## HfSnO4 (space group P21/m, monoclinic), constrained to the HfTiO4 lattice
rev-vdW-DF2 results
electron effective mass m*: 0.48 m_0

## Na6Se2O8FCl (space group Fm-3m, cubic), constrained to the Na6S2O8FCl lattice
PBE+D4 results
electron effective mass m*: 0.56 m_0

## HgMg2Te3 (space group P3m1)
PBE+D4 results
electron effective mass m*: 0.07 m_0

## LiCaAlF6 (space group P-31c), -1% biaxial strain in the (0001) plane
DFT-PBE results
electron effective mass m*: 0.59 m_0

## Sr2HfSnO6 (space group C2/m), at 8 GPa
DFT-PBEsol results
remark: doubtful
electron effective mass m*: 0.40 m_0

## ScB2N3 (space group Fmm2, orthorhombic)
DFT-r2SCAN results
electron effective mass m*: 0.53 m_0

## polar orthorhombic ZrO2, ε_biax = -1% in the (001) plane
DFT-PBE results
remark: doubtful
electron effective mass m*: 1.28 m_0

## anatase-type SnO2, under 9 GPa pressure
WC results
electron effective mass m*: 0.22 m_0
expt.: SnO2 (P42/mnm) at ambient pressure: electron mass 0.3 m_e (density-of-states)

## Mo2Se3Te (space group P3m1), -0.8% biaxial strain in the (0001) plane
r2SCAN+rVV10 results
electron effective mass m*: 0.53 m_0

## CsRb3F2Br2 (space group I4/mmm, tetragonal)
DFT-PBE results
electron effective mass m*: 0.44 m_0

## In2AlGaS6 (space group P1, triclinic)
DFT-PBE results
electron effective mass m*: 0.26 m_0

## GaAl2N3 (space group P3m1, trigonal), ε_biax = -2% in the (0001) plane
DFT (LDA) results
electron effective mass m*: 0.31 m_0

## ordered In0.75Ga0.25P (space group R3m, rhombohedral)
LAK results
electron effective mass m*: 0.15 m_0

## GaB3N2P2 (space group Pmm2, orthorhombic)
PBEsol+D3(BJ) results
electron effective mass m*: 0.44 m_0

## cubic SrF2 (space group Fm-3m), +0.5% biaxial strain in the (001) plane
DFT-PBE results
electron effective mass m*: 0.52 m_0

## In2GaAlO6 (space group P-6m2), -1.6% uniaxial strain along [0001]
DFT-PBE results
electron effective mass m*: 0.22 m_0

## WMo3S3Te5 (space group Pm, monoclinic), ε_biax = +1.6% in the (001) plane
rev-vdW-DF2 results
electron effective mass m*: 0.66 m_0

## Ga6Al2PAs7 (space group P3m1)
DFT-PBE results
electron effective mass m*: 0.07 m_0

## Zn2PI (space group P3m1, trigonal)
DFT (LDA) results
electron effective mass m*: 0.18 m_0

## CdSn2O3 (space group C2/m, monoclinic), -1.2% uniaxial strain parallel to [010]
DFT-PBE results
electron effective mass m*: 0.41 m_0

## Se5S (space group P1), +2% uniaxial strain along [001], other dimensions held
DFT (LDA) results
electron effective mass m*: 0.09 m_0

## SrTiO3 (space group Imma, orthorhombic), ε_biax = -2.4% in the (001) plane
DFT-PBE results
electron effective mass m*: 0.63 m_0
expt.: SrTiO3 (phase not stated): electron mass 5.1 m_e (7.5e+19 carriers per cm³, 4.2 K, density-of-states, all ellipsoids, n-type hydrogen-reduced, magnetic susceptibility)

## zircon-type BiVO4, -1.2% uniaxial strain parallel to [110]
GLLB-SC results
electron effective mass m*: 1.53 m_0

## ordered Cd0.25Zn0.75Te (space group Cm, monoclinic), under 12 GPa pressure
GLLB-SC results
electron effective mass m*: 0.24 m_0

## CuPb3O4 (space group Fmm2, orthorhombic)
PW91 results
remark: doubtful
electron effective mass m*: 0.78 m_0

## BaCaTi2O6 (space group P4mm, tetragonal), ε_biax = -3% in the (001) plane
DFT-PBE results
electron effective mass m*: 0.79 m_0

## B3N2As (space group P63/mmc, hexagonal), constrained to the B3N2P lattice
rVV10 results
remark: doubtful: the gap is so narrow that the bands may be inverted
electron effective mass m*: 0.06 m_0

## Cs2Pb2Cl3Br3 (space group Cm, monoclinic), ε_biax = +1.6% in the (100) plane
DFT-PBEsol results
electron effective mass m*: 0.26 m_0

## α-WO3 (space group P4/nmm, tetragonal), ε_biax = -3% in the (001) plane
DFT-PBE results
remark: doubtful
electron effective mass m*: 0.26 m_0
expt.: unstrained WO3 (P21/c): electron mass 0.9 m_e (298 K, approximate value)

## Mg3Ag2S4 (space group P-43m, cubic)
PBE+D3(BJ) results
electron effective mass m*: 0.15 m_0

## PtZnO2 (space group P4/nmm), -2.25% biaxial strain in the (001) plane, other dimensions held
rev-vdW-DF2 results
remark: doubtful
electron effective mass m*: 0.21 m_0

## cubic perovskite BaTiO3, +2% uniaxial strain parallel to [111]
DFT-PBE results
electron effective mass m*: 0.60 m_0
expt.: unstrained BaTiO3 (P4mm): electron mass 6.5 m_e